DFT results

(10-10)-oriented Ti6Bi2P surface in No. 189, 12.5 Å thick film; AM05; density of states within about 0.2 eV of the Fermi energy 0.939 states/eV per atom
(010)-oriented TlI3 surface in No. 62, 12.4 Å thick film; HSE12s; electron affinity χ 4.12 eV
(11-20)-oriented Ru3Co2Ni surface in No. 156, 7.9 Å thick film; HSE (remark: doubtful); vacuum work function 4.26 eV
NiAl2O4 in Fd-3m; r2SCAN+rVV10 (remark: doubtful: the run may have ended in a false, metastable or unconverged electronic or spin state); spin polarisation near the Fermi level -100 %
V2Pt2SSe7 in Pm; r2SCAN+D3(BJ); density of states within about 0.4 eV of the Fermi energy 0.262 states/eV per atom; spin polarisation near the Fermi level 54.14 %; maximum spin magnetic moment on a single atom 1.289 μ_B
(11-20)-oriented CdHgZn3Te5 surface in No. 160, 4.4 Å thick film; r2SCAN+D4; calculated minimum direct band gap 2.300 eV
(100)-oriented Zr4NbN4 surface in No. 87, 14.1 Å thick film; r2SCAN+D3(BJ)+SOC; density of states within about 0.2 eV of the Fermi energy 0.384 states/eV per atom
Mg2Cd2HgTe5 in C2, neutral Hg-on-Cd antisite, 30-atom cell, from the pure elements; r²SCAN; energy of formation 0.78 eV
Hf4MnRh3 in No. 123, Co on the Rh site (next to 8 Hf and 6 Rh), 1 out of 12; BEEF-vdW (remark: doubtful); net μ_spin per cell 0.916 μ_B
(110)-oriented Cs3IrH6 surface in No. 225, 12.7 Å thick film; TM; electron affinity χ 1.48 eV
Co8Cu in I4/mmm; PBEsol+DMFT; largest long-lived d-shell local moment in the paramagnetic state 0.910 μ_B; instantaneous d-shell moment (maximum over sites) 1.658 μ_B; quasi-particle mass in units of the bare band mass 2.550
Hf2SnSe6 in No. 12, sheet, 2 ML; r2SCAN+D3(BJ); electron affinity χ 5.46 eV
Mg3TiTa3N8 in No. 166; vdW-DF2; density of states within about 0.4 eV of the Fermi energy 0.179 states/eV per atom
ordered Nb3Mo0.25W0.75 in No. 139; SevenNet-l3i5 (machine-learned potential); formation energy from the elements -0.05 eV/atom
(100)-oriented SrRuGe3 surface in No. 107, 6.6 Å thick film; GGA-PBEsol; surface energy γ 1.03 J m⁻²
TaWMo2 in No. 44, neutral W-on-Mo antisite defect (next to 2 Mo, 4 Ta and 2 W), 36 atoms per supercell, pure elements as reference; HSE (remark: doubtful: it includes the strain energy of another functional's geometry); energy of formation 0.13 eV